{"formula": "(110)-oriented InGa2As3 surface", "sg": "C222_1, no. 20", "case": "d_slab = 16.5 Å", "xc": "DFT-HSE06", "calculated Eg^dir [eV]": 1.556}
{"formula": "Mg7TiH16", "sg": "Fm-3m, no. 225", "case": "neutral missing Mg atom (site 1 of 2), supercell of 24 atoms", "xc": "LAK", "mean density of states in a window of roughly ±0.4 eV centred on EF [states/eV per atom]": 0.163, "net magnetic moment of the simulation cell (spin only) [μ_B]": 0.578, "max. atomic spin moment ms [μ_B]": 0.382}
{"formula": "ScInN2", "sg": "Pmmm", "case": "neutral Li interstitial, 24-atom cell, from the pure elements", "xc": "DFT-PBEsol", "defect formation energy [eV]": 2.19}
{"formula": "stannite Cu2HgSiTe4", "sg": "I-42m, no. 121", "case": "Pd dopant on a Cu site, 1-in-8 replacement", "xc": "PET-OMAD-S+D3(BJ) (machine-learned potential)", "substitutional energy [eV]": 0.11}
{"formula": "CaRuGa2", "sg": "R-3m", "xc": "DFT-PBEsol", "Debye temperature from elastic constants [K]": 291.6}
{"formula": "(111)-oriented Se surface", "sg": "Pm-3m, no. 221", "case": "d_slab = 16.1 Å", "xc": "DFT-PBEsol", "remark": "doubtful", "mean density of states in a window of roughly ±0.2 eV centred on EF [states/eV per atom]": 0.546}
{"formula": "LiAgCl2", "sg": "I-42d", "case": "neutral Cl vacancy, 32-atom cell, from the pure elements", "xc": "vdW-DF-cx", "remark": "doubtful: it includes the strain energy of another functional's geometry", "defect formation energy [eV]": 3.52}
{"formula": "YTi2Co3", "sg": "P4/mmm, no. 123", "case": "Sc dopant on a Ti site, 1-in-8 replacement", "xc": "DFT-r2SCAN", "mean density of states in a window of roughly ±0.4 eV centred on EF [states/eV per atom]": 0.438, "degree of spin polarisation around EF [%]": 44.36, "net magnetic moment of the simulation cell (spin only) [μ_B]": 8.234, "max. atomic spin moment ms [μ_B]": 1.340}
{"formula": "Ag4Bi3SbO4S4", "sg": "I4mm, no. 107", "xc": "rev-vdW-DF2", "ΔHf [eV per atom]": -0.75}
{"formula": "Ru2Co3Ni9Zn2", "sg": "Fmm2, no. 42", "xc": "DFT-PBEsol", "Co–neighbour distance averaged over the 12 closest atoms [Å]": 2.492}
{"formula": "Y3ScIn4", "sg": "P4/mmm, no. 123", "case": "neutral missing Y atom (14-fold site), supercell of 32 atoms", "xc": "DFT-r2SCAN", "remark": "doubtful: the result may have an error that comes from the set-up or the analysis", "average displacement of first-nearest-neighbor atoms away from the defect site [Å]": -0.103}
{"formula": "Ag3Cu4", "sg": "Cm", "xc": "EAM (force field)", "volume [Å3/atom]": 14.2}